Computed values

formula; space group; theory; net magnetic moment [μB per atom]
CdHgAs₂P₂; P4₁, No. 76; DFT-r2SCAN; 0.00
Sc4SnSb3; Pm-3m; DFT-r2SCAN; 0.00
VAuCu₂Se₄; P4̄2m, No. 111; DFT-r2SCAN; 0.00
Ba3SrHf4O12; Im-3m; DFT-r2SCAN; 0.00
Sn₄As₃Se; I4/mmm, No. 139; DFT-r2SCAN; 0.00
SnHgSr₂; Fm3̄m, No. 225; DFT-r2SCAN; 0.00
PbGe₂Te₄; R3̄m, No. 166; rev-vdW-DF2; 0.00
MnMgNa₂F₆; Pna2₁, No. 33; r²SCAN+U; 0.00
Si₃As₁₁; Pm, No. 6; r²SCAN+rVV10; 0.00
AlCuSi₂P₄; I4̄, No. 82; DFT-r2SCAN; 0.00
NaTiO₅As; P2₁/c, No. 14; HSE06+D3; 0.00
Mn₅Ca₂Ba₇O₂₀; C2, No. 5; r²SCAN+U; 0.00
cubic GeTe; Fm3̄m, No. 225; DFT-HSE06; 0.00
Ir₂BaB₂; Fddd, No. 70; DFT-r2SCAN; 0.00
LaCaH₅; P4/mmm, No. 123; DFT-PBEsol; 0.00
Zr₆CCl₁₂; R3̄, No. 148; DFT-r2SCAN; 0.00
ZnRh₈GeSi₂; Pm, No. 6; DFT-r2SCAN; 0.00
NaLi5Zn3S6; P31m; DFT-r2SCAN; 0.00
ScSe; P6₃/mmc, No. 194; DFT-PBEsol; 0.00
Ce4PdGa12; Im-3m; DFT-r2SCAN; 0.00
BiBa₂Te; C2/m, No. 12; r²SCAN+rVV10; 0.00
W₇Ti₂La₄O₂₇; P3̄, No. 147; DFT-r2SCAN; 0.00
BaPdP2O7; Pnma; r²SCAN+rVV10; 0.00
Ru₂BaGe₂; I4/mmm, No. 139; DFT-PBEsol; 0.00
Mo3O7F2; Cmcm; DFT-r2SCAN; 0.00
SnTi₂Cu₂O₈; C2/m, No. 12; r²SCAN+U; 0.00
Fe2GeS4; I-42m; DFT-r2SCAN; 0.00
In₂SrN₂; R3̄m, No. 166; DFT-r2SCAN; 0.00
HfLu₂S₅; C2/m, No. 12; r²SCAN+rVV10; 0.00
RhScSe; F4̄3m, No. 216; DFT-r2SCAN; 0.00
LiBeSb; P63mc; r²SCAN+rVV10; 0.00
UVB₂O₆; R3̄, No. 148; r²SCAN+U; 0.50